tetragonal Fe8Mn (space group I4/mmm) by MACE-MPA-0 (machine-learned potential) -> enthalpy of formation 0.04 eV per atom
FeIrGa (space group P-62m) by optPBE-vdW (remark: doubtful: it includes the strain energy of another functional's geometry) -> enthalpy of formation -0.16 eV per atom
orthorhombic CuAg (space group Cmmm) by r2SCAN -> enthalpy of formation 0.08 eV per atom
monoclinic Sn2Au2PdSb2 (space group C2/m) by PET-OMAD-S (machine-learned potential) -> enthalpy of formation -0.25 eV per atom
monoclinic Mo3W4Ta4 (space group C2/m) by r²SCAN+rVV10 -> enthalpy of formation -0.09 eV per atom
WCoNi2 (space group I4/mmm) by HSE06 (remark: doubtful: it includes the strain energy of another functional's geometry) -> enthalpy of formation 0.26 eV per atom
rhombohedral GaZn3Ni3 (space group R-3m) by MACE-MPA-0 (machine-learned potential) -> enthalpy of formation -0.26 eV per atom
tetragonal Pt4La4Sr (space group I4/m) by r²SCAN+D3(BJ) -> enthalpy of formation -1.05 eV per atom
orthorhombic CuCsSe (space group Cmcm) by PBEsol -> enthalpy of formation -0.69 eV per atom
monoclinic Zn2Au2Pd5 (space group C2/m) by HSE06 (remark: doubtful: it includes the strain energy of another functional's geometry) -> enthalpy of formation -0.40 eV per atom
Fe6In2Sn3Pb (space group Imm2) by PBEsol (remark: not the ground state) -> enthalpy of formation 0.05 eV per atom
tetragonal ZnAuMg6 (space group I4/mmm) by HSE06 (remark: doubtful: it includes the strain energy of another functional's geometry) -> enthalpy of formation -0.17 eV per atom
monoclinic InPd2Sb (space group P2_1/c) by HSE06 (remark: doubtful: it includes the strain energy of another functional's geometry) -> enthalpy of formation -0.65 eV per atom
Nb2VS6 (space group Cm) by rVV10 -> enthalpy of formation -1.10 eV per atom
Ca5ZnPb3 (space group P63/mcm) by r2SCAN -> enthalpy of formation -0.59 eV per atom
monoclinic Ru2CuNi2Co2 (space group Pm) by HSE06 (remark: doubtful: it includes the strain energy of another functional's geometry) -> enthalpy of formation 0.11 eV per atom